Computed values

Calculations on ordered Ta0.5Nb0.5As2 (space group Cm) with r2SCAN yield a volume of 18.1 Å³ per atom.

With MS1, we obtain for In2AlNAs2 (space group I-4m2) (+0.5% biaxial strain in the (001) plane) an energy relative to the unstrained cell of 0.316 meV/atom and a mean in-plane stress, positive in tension of 0.553 GPa.